DFT results

Q: What does PET-MAD-S 1.6 (machine-learned potential) give for Li2HgSiSSe3 (Cm) (remark: without LO-TO splitting)?
A: The top zone-centre optical mode is 489 cm-1.

Q: What does HSE03 give for LiSeAsTe (#8)?
A: The theoretical electronic band gap is 0.20 eV.

Task: estimate the PBEsol result for ScInO3 (#160).
Answer: formation enthalpy -2.58 eV/atom

Task: estimate the r2SCAN-L result for Ga6Al2Sc (#191).
Answer: mean atomic volume 17.3 A^3/atom

Task: estimate the PBEsol result for TeS (P1) (at 0.5 GPa) (remark: doubtful).
Answer: minimum first-shell coordination distance d_min of S 2.098 angstrom

Task: estimate the r2SCAN result for ordered Sr0.5Ca0.5Ti2O5 (#1) (using the SrCaGe4O10 cell parameters).
Answer: mean nearest-neighbour (NN) spacing 1.871 angstrom and Ti-site bond distance averaged over the first neighbor shell 1.877 angstrom

Q: What does HSE06+D3 give for CH7P7O4 (#7) (+1% (100) biaxial strain)?
A: The mean atomic volume is 15.0 A^3/atom.

Q: What does HSE12s+SOC give for InZr4Hf (#65)?
A: The mean atomic volume is 22.8 A^3/atom.

Q: What does PBEsol give for GaZn2Au (#123)?
A: The mean atomic volume is 15.6 A^3/atom.

Q: What does HSE06 give for CrFBr2 (#71) (using the CrFCl2 cell parameters)?
A: The largest on-site spin moment is 2.941 μB.

Task: estimate the PBEsol result for ordered RhIn0.25Al0.75 (#123) (ε_biax = -3% in the (001) plane, all other strains zero).
Answer: density of states within about 0.2 eV of the Fermi energy 0.277 states/eV per atom, energy difference ΔE with respect to the unstrained lattice 36.74 meV atom⁻¹ and average in-plane normal stress (+ tensile, − compressive) -15.11 GPa

Task: estimate the PBEsol result for ordered Sr3Si0.75Ge0.25O (#6) (uniaxial [001] strain of -3%).
Answer: energy difference ΔE with respect to the unstrained lattice 5.937 meV atom⁻¹ and uniaxial tensile stress (negative in compression) -2.583 GPa

Task: estimate the Stillinger-Weber (force field) result for ordered Zn0.5Hg0.5S0.5Se0.5 (#156) (ε_biax = -4.5% in the (10-10) plane, all other strains zero) (remark: without LO-TO splitting).
Answer: top zone-centre optical mode 443 cm-1

Q: What does MS-PBEl give for ordered Sr0.25Ba0.75Au (#156)?
A: The formation enthalpy is -0.65 eV/atom.

Q: What does MACE-MPA-0 (machine-learned potential) give for GdInS2 (R-3m)?
A: The mean atomic volume is 26.9 A^3/atom.

Task: estimate the rev-vdW-DF2 result for L10 AuCu (P4/mmm) (+0.8% uniaxial strain along [110]).
Answer: density of states within about 0.2 eV of the Fermi energy 0.306 states/eV per atom, energy difference ΔE with respect to the unstrained lattice 0.306 meV atom⁻¹ and uniaxial tensile stress (negative in compression) 0.454 GPa

Task: estimate the r2SCAN result for LaTiO3 (P3m1).
Answer: formation enthalpy -3.19 eV/atom

Q: What does LAK give for Pd3GeSe5 (#146)?
A: The density of states within about 0.2 eV of the Fermi energy is 0.316 states/eV per atom.

Task: estimate the r2SCAN result for Al2Ti5C3 MAX phase (ε_biax = +2% in the (11-20) plane, all other strains zero).
Answer: mean nearest-neighbour (NN) spacing 2.277 angstrom, minimum first-shell coordination distance d_min of Ti 2.078 angstrom and longest Ti bond length in the first coordination shell 2.231 angstrom

Q: What does LDA give for SnGe5S6 (P2/m) (remark: doubtful: it includes the strain energy of another functional's geometry)?
A: The formation enthalpy is -0.42 eV/atom.

Q: What does HSE06 give for Ta2Mg2O7 (#227) (remark: without LO-TO splitting)?
A: The top zone-centre optical mode is 975 cm-1.

Task: estimate the r2SCAN+rVV10 result for ordered In0.25Ga0.75P (#156) (-1% (10-10) biaxial strain).
Answer: cell length c 12.81 angstrom, crystal density 4.413 g/cm3, mean nearest-neighbour (NN) spacing 2.361 angstrom, minimum first-shell coordination distance d_min of In 2.461 angstrom, longest In bond length in the first coordination shell 2.520 angstrom and ε_zz (z normal to the (10-10) plane) 0.609 %

Task: estimate the r2SCAN result for Pd4LiSr2Sb3 (#115).
Answer: crystal density 7.210 g/cm3, mean nearest-neighbour (NN) spacing 2.804 angstrom, a-axis lattice constant 4.583 angstrom, cell length c 10.67 angstrom and mean Li-site bond distance (CN = 4) 2.648 angstrom

Task: estimate the r2SCANh result for SnHf2S5Se (#156).
Answer: theoretical electronic band gap 1.38 eV